Within PBEsol on HSE06 geometries, interstitial H (charge -1; 0.4 Å into the amorphous SiO2 from the interface; nearest its centre are H at 0.0 Å, Si at 1.6 Å and Zr at 2.1 Å) in a stack of orthorhombic-phase (100) Hf$_{0.5}$Zr$_{0.5}$O$_{2}$ on top of a-SiO$_{2}$ (remark: atoms' shifts narrowly missed their lab check; one small model of the interface; the alloy is an ordered stand-in) is found to have a change in Si 2p binding energy on introducing the defect (initial-state model, single atom, higher in value of 2 kinds of site 3.6 Å from the defect centre) of -0.26 eV, an initial-state contribution to the defect-induced O 1s binding-energy shift ΔE$_{B}$, averaged over 2 atoms at a distance of 3.7 Å from the defect center of -0.20 eV and a defect-induced O 1s BE shift in the initial-state approximation (one atom, 3.8 Å from the defect center) of -0.22 eV.

An O vacancy (charge 0; 0.4 Å into the amorphous SiO2 from the interface; nearest its centre are Si at 1.3 Å, In at 1.9 Å and O at 2.1 Å) in a stack of a-SiO$_{2}$-coated a-InGaZnO$_{4}$ (model structure 2) was studied in PBEsol on HSE06 geometries (remark: atoms' shifts narrowly missed their lab check; one small model of the interface; includes a wider rearrangement of the stack), where its defect-induced Si 2p BE shift in the initial-state approximation (one atom, 3.4 Å from the defect center) equals 0.11 eV, its defect-induced O 1s BE shift in the initial-state approximation (one atom, 3.5 Å from the defect center) equals -0.56 eV, its defect-induced Si 2p BE shift in the initial-state approximation (one atom, 3.5 Å from the defect center) equals -0.23 eV, its defect-induced Zn 2p BE shift in the initial-state approximation (one atom, 3.7 Å from the defect center) equals -0.14 eV, its defect-induced Zn 2p BE shift in the initial-state approximation (one atom, 3.8 Å from the defect center) equals 0.10 eV and its defect-induced In 3d BE shift in the initial-state approximation (one atom, 4.7 Å from the defect center) equals -0.39 eV.

Within PBEsol on HSE06 geometries, a Si dangling bond (backed by two Si and one O) with added Br (charge 0; 0.2 Å into the Si from the Si/SiO2 interface at the channel's upper face; nearest its centre are Br at 1.1 Å, Si at 1.1 Å and O at 2.4 Å) in a stack of Si(001)/SiO$_{2}$/HfO$_{2}$ stack (remark: atoms' shifts narrowly missed their lab check; one small model of the interface) is found to have a change in Si 2p binding energy on introducing the defect (initial-state model, single atom, higher in value of 2 kinds of site 4.0 Å from the defect centre) of 0.13 eV, a defect-induced Si 2p BE shift in the initial-state approximation (one atom, 4.1 Å from the defect center) of 0.01 eV, a defect-induced Si 2p BE shift in the initial-state approximation (one atom, 4.3 Å from the defect center) of -0.01 eV, a defect-induced Si 2p BE shift in the initial-state approximation (one atom, 4.4 Å from the defect center) of -0.02 eV and a defect-induced Si 2p BE shift in the initial-state approximation (one atom, 4.5 Å from the defect center) of 0.01 eV.

Within PBEsol on HSE06 geometries, an O vacancy (charge 0; 2.7 Å into the amorphous SiO2 from the interface; nearest its centre are Si at 1.4 Å, Si at 1.5 Å and O at 2.4 Å) in a stack of SiO$_{2}$-covered Si$_{3}$N$_{4}$ (remark: atoms' shifts narrowly missed their lab check; one small model of the interface) is found to have a defect-induced Si 2p BE shift in the initial-state approximation (one atom, 1.4 Å from the defect center) of -0.05 eV, a defect-induced Si 2p BE shift in the initial-state approximation (one atom, 1.5 Å from the defect center) of -0.07 eV, a defect-induced O 1s BE shift without final-state effects (one atom 2.4 Å from the defect center, lower signed value of the 2 site types there) of 0.02 eV, a change in O 1s binding energy on introducing the defect (initial-state model, single atom, higher in value of 2 kinds of site 2.4 Å from the defect centre) of 0.10 eV, a defect-induced O 1s BE shift in the initial-state approximation (one atom, 2.5 Å from the defect center) of 0.07 eV and a defect-induced O 1s BE shift in the initial-state approximation (one atom, 2.6 Å from the defect center) of 0.02 eV.